Calculations on V<sub>2</sub>CrCu (P4/mmm, tetragonal) with DFT-r2SCAN yield an elastic constant C<sub>13</sub> of 180.2 GPa, an elastic constant C<sub>33</sub> of 281.7 GPa, an elastic constant C<sub>44</sub> of 94.18 GPa, an isotropic Poisson ratio (VRH) of 0.345, a speed of sound (longitudinal, polycrystalline) of 6.496 km s⁻¹ and a transverse wave speed c<sub>T</sub> in a polycrystalline solid of 3.157 km s⁻¹.